DFT (PBE) run on FeB-type NiY [Pnma, no. 62], (010) surface plane, thickness t = 8.1 Å finished: surface energy σ = 1.54 J/m2
PET-OMAD-S (machine-learned potential) run on ZrHfC2 [R-3m, no. 166] finished: average volume per atom = 12.5 Å³ per atom
DFT-LDA run on MoWS4 [Cm], sheet, 3 layers finished: hole effective mass mh* harmonically averaged over directions = 0.740 mₑ
rev-vdW-DF2 run on Mo4STe7 [P3m1, no. 156], neutral Mo-site vacancy (site 4 of 4), vs. pure elements, 36 atoms/cell finished: formation enthalpy = 3.33 eV